r2SCAN+rVV10//rev-vdW-DF2 run on the reaction SiH4* → SiH3* + H* on Ru(0001) precovered with 3.1 Me-amd per nm², 1.59 nm² cell, Me-amd: N,N'-dimethylacetamidinate (remark: the same calculation in rev-vdW-DF2 missed its lab check on clean surfaces' barriers; any barrier to entering the layer is left out) finished: energy of the activated complex relative to the reactant in the gas phase = -2.29 eV
optB88-vdW//rev-vdW-DF2 run on loss of one F atom from adsorbed MoOF4 to the Mo(110) surface, leaving MoOF3* and F*, at a CO precoverage of 10.7 per nm², 1.12 nm² cell (remark: the same calculation in rev-vdW-DF2 missed its lab check on clean surfaces' barriers; any barrier to entering the layer is left out) finished: energy of the activated complex relative to the reactant in the gas phase = -0.65 eV
r2SCAN+rVV10//rev-vdW-DF2 run on reaction Ir(CH2CHCHCH2)(Cp)* → Ir(CH2CHCHCH2)* + (Cp)* on Ir(111) precovered with 5.6 NH per nm², 1.61 nm² cell (remark: the same calculation in rev-vdW-DF2 missed its lab check on clean surfaces' barriers; the layer has a lower arrangement that the search missed; counts from the reactant's rearranged layer; the top may be too high, as its layer is in a higher form than the reactant's; the search may have missed a lower arrangement of the layer; DFT didn't follow the whole path) finished: energy of the activated complex relative to the reactant in the gas phase = 1.26 eV